{"formula": "amorphous Zr2Al2O7", "case": "one Ar atom, at one cell's lowest site, centred 2.15 Å from the nearest atom of the undisturbed glass, closest contact Ar to O 2.60 Å", "xc": "r²SCAN+rVV10", "remark": "not checked against measurements; a learned potential made the glass", "incorporation energy E_inc (free-gas reference, negative means bound) [eV]": 1.23, "ZPE correction to E_sol [eV]": 0.03}
{"formula": "clean (110) surface of GaP", "case": "etch step *GaF + HF(g) → *GaF-F + H (on 1 P) (HF splitting its H-F bond; once the site has reacted with 1 HF), surface unit cell of 1.25 nm²", "xc": "rev-vdW-DF2//r²SCAN+rVV10", "remark": "not checked against measurements", "adsorption energy E_ads prior to reaction, with negative values for exothermic adsorption [eV]": -0.92}
{"formula": "low-density amorphous InGaZnO₄ (4.75 g/cm³)", "case": "O atom (of a hydroxyl; neighbours Ga at 1.97 Å (which has 4 O), In at 2.14 Å (5 O), Zn at 2.47 Å (4 O); H at 0.981 Å; 0.98 Å from the defect) at interstitial H (charge +1; as a hydroxyl; nearest metals Ga at 2.4 Å, In at 2.7 Å, Zn at 2.9 Å, In at 2.9 Å and Zn at 3.2 Å), spectrum broadened by 1 eV, photon energies calibrated using the experimental ZnO peak", "xc": "LAK with a full core hole on r²SCAN geometries", "remark": "not checked against measurements; a learned potential made the glass", "X-ray absorption cross section at the single peak of the oxygen K edge [Mb]": 1.91}
{"formula": "cleavage of the Si–O bond in the Hf silicate model cluster SiF₃-OHf(OH)₃ by aqueous HF₂⁻", "case": "3 additional explicit water molecules, 1 M etchant, associative mechanism", "xc": "PBE0-D3(BJ)/SMD//B3LYP-D4", "remark": "this method missed its lab check; the metal has fewer neighbors than in many solids, so may react far more easily than its film; the metal may hold too few waters; forms with a further bridge, which can be much lower, were left out", "activation free energy at 25 °C (largest rise from the reactants or any earlier minimum) [kJ mol⁻¹]": 51.4, "log10 of the per-bond transition state theory rate in s⁻¹ at 25 °C in 1 M etchant": 3.8}
{"formula": "hexagonal GaN", "case": "sodium replacing gallium (NaGa), defect charge 0, Cs symmetry, near-C3v geometry", "xc": "PBEsol at r²SCAN's lattice", "mean separation of the defect's sodium atom from 4 neighbouring nitrogen atoms [Å]": 2.213}
{"formula": "Ga-Zn-O in the amorphous phase (Ga:Zn at. ratio 1:1)", "case": "O atom (bonded to 1 Ga and 3 Zn; 3.20 Å from the defect) at an O vacancy holding one H (charge -1; as H on metal; the missing O was bonded to 2 Ga and 1 Zn; nearest metals Ga at 1.9 Å, Zn at 2.1 Å, Ga at 2.6 Å, Zn at 3.0 Å and Zn at 3.1 Å)", "xc": "r2SCAN meta-GGA", "remark": "such values missed their lab check; a learned potential made the glass; metals trap two of the electrons", "NQCC C_Q for ¹⁷O [MHz]": -2.24, "quadrupole asymmetry parameter η": 0.65}
{"formula": "NiAl", "sg": "Pm-3m", "case": "randomly placed F atoms on Ni sites, 6.1 per 100 lattice sites, or 12% of the Ni sites", "xc": "DFT (PBEsol)", "remark": "many defects may have changed form on relaxing", "minimum F–F nearest-neighbor distance [Å]": 2.21, "smallest separation between any fluorine atom and its nearest nickel neighbour [Å]": 2.34, "smallest separation between any fluorine atom and its nearest aluminum neighbour [Å]": 1.84, "minimum Ni–Ni nearest-neighbor distance [Å]": 2.60, "smallest separation between any nickel atom and its nearest aluminum neighbour [Å]": 2.32, "minimum Al–Al nearest-neighbor distance [Å]": 2.69}
{"formula": "dissociation of adsorbed CCHCHCCHC to adsorbed CCHCHC and CHC on the Rh(111) surface with CO preadsorbed at a coverage of 4.0 nm⁻²", "case": "1.01 nm² surface supercell", "xc": "rev-vdW-DF2", "remark": "not checked against measurements", "surface reaction energy ΔE, each adsorbate in its own cell [eV]": 0.30}